Computed values

According to HSE06 on r2SCAN geometries, a metal with a share of the trapped electrons at an O vacancy holding one H (charge -1; with two electrons trapped on metals) in a-InGaZnO (In:Ga:Zn = 1:4:1) (remark: such values missed their lab check; a learned potential made the glass; some sites may ionize in a larger cell; some sites include a lasting rearrangement of the glass; most sites are probably less stable than at charge +1) has an absolute ⁷¹Ga C_Q (mean of 7 sites where that metal is Ga) of 23.5 MHz, a smallest magnitude of the ⁷¹Ga quadrupole coupling constant C_Q over 7 sites where the metal is Ga of 13.8 MHz, a maximum absolute ⁷¹Ga quadrupolar coupling constant C_Q among 7 sites where that atom is Ga of 45.0 MHz and a standard deviation (1σ) of the magnitude of the ⁷¹Ga quadrupolar coupling constant C_Q over 7 sites where that atom is Ga of 10.8 MHz.
At the ωB97M-V//ωB97X-D3(BJ) level, gaseous Zr(NEtMe)3 (name: tris(ethylmethylamido)zirconium) shows an energy of the optimised, rearranged cation relative to the vertically ionised molecule of -0.47 eV.
At the r2SCAN with spin–orbit coupling + a Boltzmann size-effect model level, CrB-type yttrium monosilicide (averaged over orientations, single crystal with fully diffuse surfaces) (remark: not checked against measurements; its bulk resistivity comes from a calculation that missed its lab check) shows an electrical resistivity as a 5 nm thin film at 295 K of 78.5 μΩ·cm, an electrical resistivity as a 10 nm thin film at 295 K of 60.0 μΩ·cm, an electrical resistivity as a 20 nm thin film at 295 K of 50.3 μΩ·cm and an electrical resistivity as a 50 nm thin film at 295 K of 44.7 μΩ·cm.
At the r2SCAN + Landauer transport level, P substituting for Al at the Σ3 (112)[1-10] symmetric tilt grain boundary in CsCl-type RuAl (1.15 solute atoms per nm²) (remark: this method missed its lab check on pure metals' clean boundaries; the solute hardly binds there; the solute's site lies off the boundary plane; may not be converged) shows an additional specific resistance due to the solute of 0.002 fΩ m², an area-normalized resistance of 0.657 fΩ m², a mean electron reflection probability of 47.2 % and a Landauer G/A of 0.7185 ×10¹⁵ S/m².
According to HSE06 on r2SCAN+rVV10 geometries, an unsupported (001) nanosheet comprising 6 cationic layers of t-ZrO2 (P42/nmc) (indexed on a 3.6 × 3.6 × 5.2 Å cell, with 1 × (O replaced by 2 Cl) on each face per 26 Å² cell) (remark: not checked against measurements; it may have no barrier to the lower form; only metastable; the k-mesh can miss a band edge) has an ionisation energy (mean of both faces) of 8.73 eV, an EA (average of both surfaces) of 4.36 eV and a calculated VBM–CBM gap (counting any surface states) of 4.4 eV.
According to ωB97M-V//ωB97X-D3(BJ), the gas-phase ion-pair formation e⁻ + InMe3(PH3) → InMe2(PH3)⁺ + CH3⁻ + e⁻ (remark: not checked against measurements) has a thermochemical reaction threshold ΔE(0 K) of 8.00 eV.
At the dielectric-dependent range-separated hybrid r2SCAN level, O-site S in free-standing SnO single layer (remark: the defect holds the carrier little better than the perfect sheet does; such values missed their lab check) shows a donor level (+1/0) above E_v of 0.92 eV, a donor level (+1/0) below E_c of 4.70 eV and an ε(+1/0) vs. vacuum of -6.13 eV.
According to LAK on r2SCAN geometries, an O atom (neighbours Zn at 2.01 Å (which has 4 O), In at 2.18 Å (4 O), In at 2.22 Å (5 O), In at 2.25 Å (6 O); 3.3 Å from the defect) at an O vacancy (charge +1; the missing O was bonded to 2 In and 2 Zn; nearest metals Zn at 2.0 Å, In at 2.1 Å, In at 2.4 Å, Zn at 2.8 Å and In at 3.4 Å) in a-InGaZnO (In:Ga:Zn = 2:1:3) (remark: a learned potential made the glass; it may ionize in a larger cell; this form is never the stable one in HSE06) has a spin-up minus spin-down s-electron count in the atomic PAW sphere of 0.012 electrons and a p component of the local spin magnetization in the PAW sphere of 0.060 electrons.